Simulation summary

According to HSE, As on Si's site next to Zn on Si's site in diamond cubic Si (space group Fd-3m) (charge +1, spin 1, about C3v symmetry, nucleus: Si with 4 Si at 2.36 to 2.37 Å, 5.94 Å from the atom with the most spin, mean of 6 alike) (remark: the ground state is unsure; probably depends on the cell's size; the isotropic part lacks core polarization) has an isotropic ²⁹Si hyperfine parameter A_iso of -3.92 MHz and an A_dip(²⁹Si) (A∥ = A_iso + 2A_dip) of -2.39 MHz.